{"formula": "zinc-blende SiGe", "sg": "F-43m", "xc": "PBEsol0", "theoretical band gap [eV]": 1.71, "measured": "Si0.5Ge0.5 (alloy, amorphous): optical gap = 1.43 eV (film, hydrogenated a-Si,Ge:H, about 50 at.% Ge, magnetron sputtered, Tauc plot)"}
{"formula": "FeAgSi₂", "sg": "Pmn2₁", "case": "external pressure of 6 GPa", "xc": "PBEsol", "theoretical band gap [eV]": 0.00}
{"formula": "Cs₂LiAlI₆", "sg": "P4/mmm", "xc": "HSE06", "theoretical band gap [eV]": 0.84}
{"formula": "SrAl₂HfO₆", "sg": "P4/mmm", "xc": "HSE03", "theoretical band gap [eV]": 3.26}
{"formula": "GeScBiTe₄", "sg": "I4̄m2", "case": "+3% strain applied along the [001] axis", "xc": "LDA", "theoretical band gap [eV]": 0.00}
{"formula": "Ru2Pt", "sg": "C2/m", "xc": "r2SCAN", "theoretical band gap [eV]": 0.00}
{"formula": "L10 PtFe", "sg": "P4/mmm", "case": "-1.5% equibiaxial strain in (110)", "xc": "PBEsol", "remark": "not the ground state", "theoretical band gap [eV]": 0.00}
{"formula": "SnGeSi₂O₈", "sg": "P1", "case": "-0.75% strain applied along the [001] axis", "xc": "HSE06@PBE", "theoretical band gap [eV]": 5.29}